Computed values

formula; space group; case; theory; result
CrIr3; Pm-3m; (111) face, film thickness 4.4 Å; PBEsol+DMFT; "largest screened d-shell local moment in the paramagnetic phase 0.987 Bohr magnetons; largest instantaneous d-shell moment m_inst 2.346 Bohr magnetons; quasiparticle mass enhancement factor m*/mb 1.305"
ScTiIr; P31m; -; PBEsol+DMFT; "largest screened d-shell local moment in the paramagnetic phase 0.205 Bohr magnetons; largest instantaneous d-shell moment m_inst 1.621 Bohr magnetons"
Pt2Sn3; P63/mmc; vanadium-for-Sn substitution (6-fold site), doped with 16.7% vanadium; PBEsol+DMFT; "largest screened d-shell local moment in the paramagnetic phase 2.217 Bohr magnetons; largest instantaneous d-shell moment m_inst 2.765 Bohr magnetons"
Sr2MnSi2O7; P-421m; neutral Sr-on-Mn antisite, 48-atom cell; PBEsol+DMFT; "largest screened d-shell local moment in the paramagnetic phase 4.833 Bohr magnetons; largest instantaneous d-shell moment m_inst 4.849 Bohr magnetons"